Calculated properties

Rh7Co [Fm-3m] / GGA-PBEsol (remark: not the ground state) / ΔH_f: 0.03 eV atom⁻¹
BaCdF4 [Cmc21] / vdW-DF3-opt2 (remark: doubtful: it includes the strain energy of another functional's geometry) / ΔH_f: -3.11 eV atom⁻¹
BaO (barium monoxide) [P63/m] / GGA-PBEsol / volume: 31.0 A^3/atom
Mg2LiNaB2N4 [C222] / GGA-PBEsol / one-third of the trace of the high-frequency dielectric tensor: 3.148 / orientationally averaged refractive index in the long-wavelength limit: 1.774